| Compound | Symmetry | Method | Result | measured |
|---|---|---|---|---|
| RbKLa2Ti4O12 | Amm2 | r²SCAN | average volume per atom 12.1 Å³/atom | - |
| Pb6B10O21 | P-1 | G0W0@r²SCAN (with r²SCAN's spin-orbit coupling added) | calculated direct QP gap (G₀W₀+SOC) 5.54 eV; smallest vertical gap minus band gap by single-shot GW including spin-orbit effects 0.43 eV | - |
| LuY2C6 | I4/mmm | r²SCAN | perceptual lightness L* 97; lowest plasma energy Ep over electric-field directions 6.46 eV | - |
| CsZnSb | P63/mmc | optB86b-vdW | net spin moment 0.00 μB/atom | - |
| RuO4 | R3c | r²SCAN+rVV10 | calculated band-gap energy 2.29 eV | - |
| BST 50/50 | P63/mmc | r²SCAN | E_f -3.36 eV atom⁻¹ | - |
| Ba2PdTiO6 | Fm-3m | a calculation of effective masses (r²SCAN on HSE06's structure, without spin-orbit coupling) | hole effective mass in the lightest direction 3.719 mₑ; largest principal effective mass of holes 3.719 mₑ; splitting between the top two valence bands at the VBM 0.00 eV | - |
| Li9Cr2F15 | P-1 | harmonic phonons (r²SCAN+U, with PBEsol+U's Born charges) | r2SCAN+U frequency of the lowest zone-center optical mode (imaginary reported as negative) 90 cm-1; highest Γ-point phonon frequency without LO-TO splitting (r2SCAN+U) 651 cm-1; minimum phonon frequency over cell-doubling q-points calculated with r2SCAN+U (negative values indicate imaginary modes) 49 cm-1; wavenumber of the largest imaginary mode at the r²SCAN+U level (written as negative, 0 if absent) 0 cm-1; maximum phonon frequency (r2SCAN+U) 663 cm-1; ⟨ωph⟩ (r2SCAN+U) 329 cm-1 | - |
| NaMnBi | Cmcm | r²SCAN+rVV10 | largest atom-resolved magnetic moment 4.25 Bohr magnetons; net magnetization 0.00 T; energy change from FM to the most stable non-FM ordering -274 meV per magnetic atom | NaMnBi (PbFCl type, P4/nmm): ordered moment = 4.58 μB (for Mn, extrapolated to 0 K) |
| CuZnSeBr | Pmmn | HSE06 | calculated minimum direct band gap 1.29 eV | - |
| ilmenite-type zinc metagermanate | R-3 | DD-r²SCANH with spin-orbit coupling | calculated band-gap energy 5.64 eV | - |
| K2TeI2Cl4 | Pnnm | HSE06 | calculated band-gap energy 2.49 eV | - |
| Hg2CdCl2F4 | P-3m1 | r²SCAN+D4 | D_calc 5.90 g/cc; formation energy ΔEcp relative to the most competing phases 111 meV per atom | - |
| ZnSe2S | Ama2 | HSE06 | calculated minimum direct band gap 1.97 eV | - |
| NdPt2O4 | P42/mmc | r²SCAN+rVV10 | maximum plasma frequency over all directions 4.14 eV; largest minus smallest principal plasma frequency 3.25 eV | - |
| LuScTeO6 | P312 | HSE06 | calculated minimum direct band gap 4.93 eV | - |
| TeI2Br | C2/m | optB86b-vdW | net spin moment 0.00 μB/atom | - |
| Pd6SiAs2 | P-62m | r²SCAN | average volume per atom 15.0 Å³/atom | - |
| Ni2BeGa | Fm-3m | r²SCAN | root-mean-square band velocity at EF 6.35 10⁵ m/s | - |
| YRhGa2 | Cmcm | r²SCAN | average volume per atom 18.1 Å³/atom | - |
| Y3Si2C2 | Cmmm | r²SCAN | E_f -0.62 eV atom⁻¹ | - |
| Na6MgCH4I8 | F-43m | HSE06 | calculated band-gap energy 4.62 eV | - |
| Li2MgS2 | P-3m1 | r²SCAN | D_calc 2.11 g/cc; formation energy ΔEcp relative to the most competing phases 21 meV per atom; cohesive energy 3.71 eV atom⁻¹ | - |
| zircon-type scandium orthoarsenate | - | r²SCAN+D4 | E_f -2.53 eV atom⁻¹ | - |